First-principles data

optPBE-vdW run on Ru6Al5P (Immm), V_Ru^0 center (next to 7 Al, 1 P and 6 Ru), 24-atom cell finished: density of states within about 0.4 eV of the Fermi level = 0.523 states/eV per atom
r2SCAN+rVV10 run on Sc4RhPd2In (R-3m), Pd_In^0 center, 32-atom cell finished: density of states within about 0.4 eV of the Fermi level = 0.586 states/eV per atom
MS1 run on ZrMoS4 (P-3m1), V_S^0 center (site 3 of 4), 48-atom cell finished: density of states within about 0.4 eV of the Fermi level = 0.299 states/eV per atom
HISS run on ZrCo2BSi (I4mm), Al_B center, 1 in 5 finished: density of states within about 0.4 eV of the Fermi level = 0.255 states/eV per atom
AM05 run on Hf8C4N (R-3m), Si_C center (site 1 of 2), 1 in 8 finished: density of states within about 0.4 eV of the Fermi level = 0.378 states/eV per atom
HSE03 run on Pt2CuAl (Pmmm), neutral Cu vacancy, 32-atom cell finished: density of states within about 0.4 eV of the Fermi level = 0.226 states/eV per atom
optB88-vdW run on SrCa5Ag6 (P2/m), neutral Ag vacancy (next to 6 Ag, 6 Ca and 2 Sr), 24-atom cell finished: density of states within about 0.4 eV of the Fermi level = 0.692 states/eV per atom
r2SCAN-L run on TaWMo6 (P4/mmm), neutral Mo vacancy (site 1 of 3), 32-atom cell finished: density of states within about 0.4 eV of the Fermi level = 0.621 states/eV per atom
r²SCAN run on Rh5Te8 (P-3m1) finished: density of states within about 0.4 eV of the Fermi level = 0.535 states/eV per atom
DFT-LDA run on delafossite PdCoO2, Rh_Pd center, 1 in 7 finished: density of states within about 0.4 eV of the Fermi level = 0.427 states/eV per atom
WC run on LaNiGa (P63/mmc) finished: density of states within about 0.4 eV of the Fermi level = 0.949 states/eV per atom
GGA-PBEsol run on TiW (R3), H_i^0 center, 32-atom cell (remark: doubtful: the average over energy may be far from the value at the Fermi level itself, and can even change the other way) finished: density of states within about 0.4 eV of the Fermi level = 1.009 states/eV per atom
r2SCAN+D3(BJ)-ATM+SOC run on LaYOs4 (F-43m) finished: density of states within about 0.4 eV of the Fermi level = 0.974 states/eV per atom
DFT-LDA run on La2CoPdC (P4/mmm), neutral La vacancy, 30-atom cell finished: density of states within about 0.4 eV of the Fermi level = 0.569 states/eV per atom
mBEEF run on ScFe2Al4 (I4/mmm) finished: density of states within about 0.4 eV of the Fermi level = 0.513 states/eV per atom, spin polarisation near the Fermi level = -11.06 %, largest spin moment on one atom = 2.073 μB
SG4 run on Rb2NbCl4Br2 (I4/mmm) finished: density of states within about 0.4 eV of the Fermi level = 0.784 states/eV per atom
r2SCAN+rVV10 run on TaMo2ReSe8 (Pmm2), Nb_Mo center (site 2 of 2), 1 in 4 finished: density of states within about 0.4 eV of the Fermi level = 0.314 states/eV per atom, spin polarisation near the Fermi level = 9.77 %, net spin moment of the cell = 0.357 μB, largest spin moment on one atom = 0.190 μB
HSE run on CmO2 (Fm-3m), Ta substituting for Cm, 1 in 8 (remark: doubtful) finished: density of states within about 0.4 eV of the Fermi level = 0.132 states/eV per atom, spin polarisation near the Fermi level = 100 %
r²SCAN run on MnFe2PtNi12 (I4/mmm), Mn_Ni^0 center (next to 4 Fe and 8 Ni), 32-atom cell finished: density of states within about 0.4 eV of the Fermi level = 0.689 states/eV per atom, spin polarisation near the Fermi level = -54.82 %, net spin moment of the cell = 40.06 μB, largest spin moment on one atom = 3.774 μB
DFT-LDA run on V2Al3 (C2/m), Ge_Al center (14-fold site), 5.56% Ge (remark: doubtful: the average over energy may be far from the value at the Fermi level itself, and can even change the other way) finished: density of states within about 0.4 eV of the Fermi level = 0.502 states/eV per atom
r²SCAN run on Hf3GeCN (P-3m1) finished: density of states within about 0.4 eV of the Fermi level = 0.293 states/eV per atom
r2SCAN+SOC run on ZrCuSn (P31m) finished: density of states within about 0.4 eV of the Fermi level = 0.428 states/eV per atom
HSE run on Mg3AgIn (Pm-3m), V_Mg^0 center (14-fold site), 30-atom cell finished: density of states within about 0.4 eV of the Fermi level = 0.295 states/eV per atom
WC run on BaSr2Mg (C2/m) finished: density of states within about 0.4 eV of the Fermi level = 1.025 states/eV per atom